[PBEsol ΔSCF on r2SCAN+rVV10 geometries] pristine monoclinic ZrO2(-111), C atom (bonded to 3 H and Si; one of 2 alike) of intact adsorbed SiMe2(NMe2)2, surface coverage 0.75 nm⁻² (remark: its lab check passed, but had no case like this): C 1s BE (vs. E_vac of the adsorbate-free surface, one-point calibration to experiment) = 289.61 eV
[HSE06 ΔSCF on r2SCAN+rVV10 geometries] amorphous SiO2 with 4.1 OH per nm², C atom (in a molecule with no bond to the surface; bonded to 3 H and N; one of 2 alike) of intact adsorbed SiMe3(NMe2), coverage 0.69 per nm² (remark: its lab check passed, but had no case like this; one small patch, and a learned potential made the glass; the surface is metastable, as it has a lower form): C 1s BE (vs. E_vac of the adsorbate-free surface, one-point calibration to experiment) = 291.36 eV
[HSE06 ΔSCF on r2SCAN+rVV10 geometries] pristine surface of amorphous InGaZnO4, C atom (in C2H6Al; bonded to 3 H and Al, and to Zn of the surface) of reacted AlMe3 (split into C2H6Al (on O and Zn) and CH3 (on In)), surface coverage 0.86 nm⁻² (remark: its lab check passed, but had no case like this; one small patch, and a learned potential made the glass; other products may be lower): C 1s BE (vs. E_vac of the adsorbate-free surface, one-point calibration to experiment) = 290.14 eV
[r2SCAN ΔSCF on r2SCAN+rVV10 geometries] hydroxyl-covered monoclinic HfO2(-111) with OH densities of 2.3 nm⁻² (terminal) and 2.3 nm⁻² (bridging), C atom (bonded to H, 2 C and Mg; one of 5 alike) of intact adsorbed MgCp2, surface coverage 0.76 nm⁻² (remark: its lab check passed, but had no case like this; partly dissociated, with a bond stretched by over 18%): C 1s BE (vs. E_vac of the adsorbate-free surface, one-point calibration to experiment) = 288.50 eV
[RPBE ΔSCF on r2SCAN+rVV10 geometries] gaseous trimethylindium (InMe3), C atom (bonded to 3 H and In; one of 3 alike), free molecule (remark: its lab check passed, but lacked some of these elements): C 1s photoelectron peak position on a vacuum-referenced binding-energy scale calibrated with one experimental line = 289.33 eV, C 1s XPS peak shift in binding energy, referenced to C with 4 bonded H neighbours in CH4 vapour = -1.51 eV
[r2SCAN ΔSCF on r2SCAN+rVV10 geometries] bare, unpassivated (001) surface of the C54 polymorph of TiSi2, C atom (bonded to O and 2 C, and to Si of the surface) of intact adsorbed acetone, surface coverage 0.64 nm⁻² (remark: its lab check passed, but had no case like this; the thin slab distorts; the surface is metastable, as it has a lower form): C 1s XPS peak position on a Fermi-referenced binding-energy scale calibrated with one measured line = 285.72 eV
[PBEsol ΔSCF on r2SCAN+rVV10 geometries] gaseous tetraethylgermane (GeEt4), C atom (bonded to 2 H, C and Ge; one of 4 alike), free molecule: C 1s photoelectron peak position on a vacuum-referenced binding-energy scale calibrated with one experimental line = 289.73 eV, C 1s XPS peak shift in binding energy, referenced to C with 4 bonded H neighbours in CH4 vapour = -1.11 eV
[PBEsol ΔSCF on r2SCAN+rVV10 geometries] clean NiAl(110) surface, C atom (bonded to H, O and 2 C) of intact adsorbed AlMe2(OiPr), surface coverage 1.08 nm⁻² (remark: its lab check passed, but had no case like this): C 1s XPS peak position on a Fermi-referenced binding-energy scale calibrated with one measured line = 286.12 eV
[RPBE ΔSCF on r2SCAN+rVV10 geometries] gaseous tetrakis(ethylmethylamido)zirconium (Zr(NEtMe)4), C atom (bonded to 3 H and C; one of 4 alike), free molecule (remark: its lab check passed, but lacked some of these elements): C 1s photoelectron peak position on a vacuum-referenced binding-energy scale calibrated with one experimental line = 290.04 eV, C 1s XPS peak shift in binding energy, referenced to C with 4 bonded H neighbours in CH4 vapour = -0.80 eV
[HSE06 ΔSCF on r2SCAN+rVV10 geometries] (0001) face of beta-Si3N4 bearing 6.0 NH2 and 6.0 NH species per square nanometre, C atom (in CH3O3S, which has no bond to the surface; bonded to 3 H and S) of reacted MeSO3H (split into CH3O3S (with no bond to the surface) and H (on N)), surface coverage 0.67 nm⁻² (remark: its lab check passed, but had no case like this; other products may be lower): C 1s BE (vs. E_vac of the adsorbate-free surface, one-point calibration to experiment) = 289.61 eV
[RPBE ΔSCF on r2SCAN+rVV10 geometries] uncovered (110) face of molybdenum, C atom (bonded to H, N and 2 C; one of 2 alike) of intact adsorbed SiH3(NiPr2), surface coverage 0.89 nm⁻² (remark: its lab check passed, but had no case like this; at best metastable, as a reacted form is lower): C 1s XPS peak position on a Fermi-referenced binding-energy scale calibrated with one measured line = 285.76 eV
[r2SCAN ΔSCF on r2SCAN+rVV10 geometries] Si0.5Ge0.5(100)-(2×1), with one H on each dimer atom, C atom (in C3H7O2; bonded to H, 2 O and C) of reacted EtCOOH (turned into C3H7O2 (with H from the slab, on Si)), coverage 0.82 per nm² (remark: one random arrangement of the alloy; other products may be lower): C 1s BE (vs. E_vac of the adsorbate-free surface, one-point calibration to experiment) = 292.43 eV
[r2SCAN ΔSCF on r2SCAN+rVV10 geometries] gaseous methanesulfonic acid (MeSO3H), C atom (bonded to 3 H and S), isolated molecule: C 1s photoelectron peak position on a vacuum-referenced binding-energy scale calibrated with one experimental line = 292.13 eV, C 1s XPS peak shift in binding energy, referenced to C with 4 bonded H neighbours in CH4 vapour = 1.29 eV, initial-state component of the C 1s binding energy shift with respect to C coordinated by 4 H atoms in gaseous CH4 = 1.95 eV, final-state component ΔE_final of the C 1s shift from C bonded to 4 H in CH4 gas = -0.66 eV
[RPBE ΔSCF on r2SCAN+rVV10 geometries] Ru(0001), with a full layer of H in fcc hollows, C atom (in CHOS; bonded to H, O and S) of reacted COS (turned into CHOS (with H from the slab, on Ru)), coverage 0.99 per nm² (remark: its lab check passed, but had no case like this; other products may be lower): C 1s XPS peak position on a Fermi-referenced binding-energy scale calibrated with one measured line = 285.94 eV
[PBEsol ΔSCF on r2SCAN+rVV10 geometries] uncovered (111) face of iridium, C atom (bonded to 3 H and C) of intact adsorbed (1,3-cyclohexadiene)(methylcyclopentadienyl)iridium, surface coverage 0.98 nm⁻² (remark: its lab check passed, but had no case like this; partly dissociated, with a bond stretched by over 18%): C 1s XPS peak position on a Fermi-referenced binding-energy scale calibrated with one measured line = 284.58 eV
[r2SCAN ΔSCF on r2SCAN+rVV10 geometries] bare (100)-oriented silicon surface with asymmetric dimers in a primitive (2×2) pattern, C atom (bonded to 2 H and 2 C; 2.9 Å above the adsorbate-free surface's top heavy atom) of intact adsorbed BuSH, surface coverage 0.85 nm⁻² (remark: its lab check passed, but had no case like this): C 1s BE (vs. E_vac of the adsorbate-free surface, one-point calibration to experiment) = 290.16 eV
[r2SCAN ΔSCF on r2SCAN+rVV10 geometries] bare MgO(100), C atom (in C5H7O2; bonded to O and 2 C; one of 2 alike) of reacted acetylacetone (enol) (split into C5H7O2 (on Mg) and H (on O)), coverage 0.71 per nm² (remark: other products may be lower; less sure, as electrons probably drifted into a level that the hole pulls down): C 1s BE (vs. E_vac of the adsorbate-free surface, one-point calibration to experiment) = 291.15 eV
[r2SCAN ΔSCF on r2SCAN+rVV10 geometries] gaseous tetraisopropoxozirconium (Zr(OiPr)4), C atom (bonded to 3 H and C; one of 8 alike), free molecule (remark: its lab check passed, but lacked some of these elements): C 1s photoelectron peak position on a vacuum-referenced binding-energy scale calibrated with one experimental line = 290.16 eV, C 1s XPS peak shift in binding energy, referenced to C with 4 bonded H neighbours in CH4 vapour = -0.68 eV, initial-state component of the C 1s binding energy shift with respect to C coordinated by 4 H atoms in gaseous CH4 = 0.14 eV, final-state component ΔE_final of the C 1s shift from C bonded to 4 H in CH4 gas = -0.82 eV
[r2SCAN ΔSCF on r2SCAN+rVV10 geometries] uncovered (111) face of rhodium, C atom (bonded to H and C, and to 2 Rh of the surface; one of 2 alike) of intact adsorbed C2H2, surface coverage 1.01 nm⁻²: C 1s XPS peak position on a Fermi-referenced binding-energy scale calibrated with one measured line = 283.46 eV
[r2SCAN ΔSCF on r2SCAN+rVV10 geometries] gaseous aniline, C atom (bonded to H and 2 C; C-C 1.39 Å; the lower in binding energy of 2 such), free molecule: C 1s photoelectron peak position on a vacuum-referenced binding-energy scale calibrated with one experimental line = 289.69 eV, C 1s XPS peak shift in binding energy, referenced to C with 4 bonded H neighbours in CH4 vapour = -1.15 eV, initial-state component of the C 1s binding energy shift with respect to C coordinated by 4 H atoms in gaseous CH4 = 0.30 eV, final-state component ΔE_final of the C 1s shift from C bonded to 4 H in CH4 gas = -1.45 eV
[RPBE ΔSCF on r2SCAN+rVV10 geometries] clean TiN(100) surface, C atom (bonded to H, 2 C and Pt) of intact adsorbed Pt(MeCp)Me3, surface coverage 0.86 nm⁻² (remark: its lab check passed, but had no case like this; partly dissociated, with a bond stretched by over 18%): C 1s XPS peak position on a Fermi-referenced binding-energy scale calibrated with one measured line = 284.35 eV
[PBEsol ΔSCF on r2SCAN+rVV10 geometries] gaseous tris(cyclopentadienyl)yttrium (YCp3), C atom (bonded to H, 2 C and Y; one of 15 alike), free molecule (remark: its lab check passed, but lacked some of these elements): C 1s photoelectron peak position on a vacuum-referenced binding-energy scale calibrated with one experimental line = 289.74 eV, C 1s XPS peak shift in binding energy, referenced to C with 4 bonded H neighbours in CH4 vapour = -1.10 eV
[HSE06 ΔSCF on r2SCAN+rVV10 geometries] Al2O3 (amorphous, 7.2 surface F per nm²), C atom (bonded to 3 H and C; C-C 1.53 Å) of intact adsorbed AlEt3, surface coverage 0.90 nm⁻² (remark: its lab check passed, but had no case like this; one small patch, and a learned potential made the glass; the surface is metastable, as it has a lower form; partly dissociated, with a bond stretched by over 18%; a bond of the surface opens): C 1s BE (vs. E_vac of the adsorbate-free surface, one-point calibration to experiment) = 291.01 eV
[RPBE ΔSCF on r2SCAN+rVV10 geometries] gaseous tris(acetylacetonato)cobalt (Co(acac)3), C atom (bonded to H and 2 C; one of 3 alike), isolated molecule: C 1s photoelectron peak position on a vacuum-referenced binding-energy scale calibrated with one experimental line = 289.04 eV, C 1s XPS peak shift in binding energy, referenced to C with 4 bonded H neighbours in CH4 vapour = -1.80 eV